Within r2SCAN meta-GGA, ZrAg [P4/mmm] is found to have a formation energy from the elements of 0.0 eV per atom. vanadium silver gallium silicide (V₂Ag₄GaSi) [R3̄m] was studied in GGA-PBE, where its formation energy from the elements equals 0.3 eV per atom. Within GGA-PBEsol, Bi2O2Te [R3m] (remark: doubtful: it includes the strain energy of another functional's geometry) is found to have a formation energy from the elements of -0.7 eV per atom. Within r2SCAN meta-GGA, Sc3InN4 [C2/m] (C2/m order with 46% unlike pairs) is found to have a formation energy from the elements of -1.6 eV per atom. WNbSe₂Te₂ [P3m1] was studied in PBE+D3(BJ), where its formation energy from the elements equals -0.4 eV per atom. Ni3CoAl6 [P3m1] was studied in PET-OMat-S (machine-learned potential), where its formation energy from the elements equals -0.6 eV per atom. Within r2SCAN meta-GGA, magnesium cadmium zinc oxide (MgCdZn₃O₅) [R3m] (remark: doubtful: it includes the strain energy of another functional's geometry) is found to have a formation energy from the elements of -1.8 eV per atom. Within MACE-MPA-0 (machine-learned potential), ZnIn2PbO6 [P-6m2] is found to have a formation energy from the elements of -1.3 eV per atom. intermetallic PbGa₉ [C2] was studied in PET-OMAD-S (machine-learned potential), where its formation energy from the elements equals 0.0 eV per atom. Within r2SCAN meta-GGA, 3R-MoSSe [R3m] (remark: doubtful: it includes the strain energy of another functional's geometry) is found to have a formation energy from the elements of -0.9 eV per atom. ScBN₂ [P6̄m2] was studied in DFT-LDA, where its formation energy from the elements equals 0.0 eV per atom. magnesium tin oxide (MgSnO₂) [P6̄m2] was studied in MACE-MPA-0 (machine-learned potential), where its formation energy from the elements equals -1.6 eV per atom. Within GGA-PBEsol, intermetallic TlAlBi₂ [P4/mmm] (remark: doubtful: it includes the strain energy of another functional's geometry) is found to have a formation energy from the elements of 0.2 eV per atom. hafnium tantalum titanium oxide (HfTaTi₂O₈) [Cmmm] was studied in GGA-PBE (remark: doubtful: it includes the strain energy of another functional's geometry), where its formation energy from the elements equals -3.1 eV per atom. tin germanide (SnGe) [F4̄3m] was studied in r2SCAN meta-GGA, where its formation energy from the elements equals 0.0 eV per atom. Within PET-MAD-S 1.6+D3(BJ) (machine-learned potential), HgMg₂SeTe₂ [Imm2] is found to have a formation energy from the elements of -0.8 eV per atom. Within MS2, Al2PAs [R3m] is found to have a formation energy from the elements of -0.7 eV per atom. intermetallic CaGa₅ [F4̄3m] was studied in PBE+D4, where its formation energy from the elements equals -0.2 eV per atom. Within MACE-MPA-0 (machine-learned potential), InGaPSb [Pmm2] is found to have a formation energy from the elements of -0.2 eV per atom. Within WC, magnesium selenide (MgSe) [P6₃mc] (remark: doubtful: it includes the strain energy of another functional's geometry) is found to have a formation energy from the elements of -1.2 eV per atom. Measurements on MgSe (phase not stated) find a formation enthalpy of -272.9 kJ/mol. intermetallic NbMoAl₁₀ [R3̄] was studied in GGA-PBE (remark: doubtful: it includes the strain energy of another functional's geometry), where its formation energy from the elements equals -0.2 eV per atom. Within PET-OMAD-S (machine-learned potential), palladium silicide (PdSi) [P6₃/mmc] is found to have a formation energy from the elements of -0.5 eV per atom. When PdSi (Pnma) is measured, the formation enthalpy is -54 kJ/mol. CsCl-type RhMg [Pm3̄m] was studied in MACE-MPA-0 (machine-learned potential), where its formation energy from the elements equals -0.5 eV per atom. Within GGA-PBEsol, copper magnesium arsenide (CuMg₄As₃) [P6̄m2] is found to have a formation energy from the elements of -0.2 eV per atom. GeS [Cmcm] was studied in MACE-MPA-0 (machine-learned potential) (remark: doubtful: it includes the strain energy of another functional's geometry), where its formation energy from the elements equals -0.2 eV per atom. In experiments on GeS (orthorhombic, Pnma), the formation enthalpy is -69 kJ/mol. full-Heusler TaFe₂Al was studied in optB86b-vdW, where its formation energy from the elements equals -0.5 eV per atom. Within PET-OMat-S+D3(BJ) (machine-learned potential), InB₃N₄ [Imm2] is found to have a formation energy from the elements of -0.1 eV per atom. Mg14ZnIn [Amm2] was studied in revTPSS (remark: doubtful: it includes the strain energy of another functional's geometry), where its formation energy from the elements equals 0.0 eV per atom. Ni₂NBr [P4̄m2] was studied in GGA-PBEsol, where its formation energy from the elements equals 0.2 eV per atom. In4PAsSb2 [R3m] was studied in GGA-PBEsol, where its formation energy from the elements equals -0.1 eV per atom. Within PET-OMAD-S (machine-learned potential), In₃Ga₃PSb₅ [Cm] is found to have a formation energy from the elements of -0.1 eV per atom. Within GGA-PBE, zirconium titanium nitride (ZrTiN₂) [C2] (remark: doubtful: it includes the strain energy of another functional's geometry) is found to have a formation energy from the elements of -1.7 eV per atom.